Simulation summary

wurtzite ZnO (P63mc), vacancy of Zn next to interstitial H, charge +1, spin 1, about Cs symmetry, nucleus: Zn with 4 O at 1.94 to 2.01 Å, 2.01 Å from the atom with the most spin, mean of 2 alike, the higher in isotropic coupling's size of 2 such | PBEsol on HSE06 geometries | C_Q(⁶⁷Zn) 11.7 MHz | atomic spin population (Voronoi partitioning) 0.017 electrons
SiH3(NiPr2) on clean Rh(111), non-dissociative adsorption, θ = 1.01 nm⁻² | rev-vdW-DF2 (remark: the same calculation in r2SCAN+rVV10 missed its lab check; at best metastable, as a reacted form is lower in r2SCAN+rVV10) | E_ad (negative values indicate attraction to the surface) -0.78 eV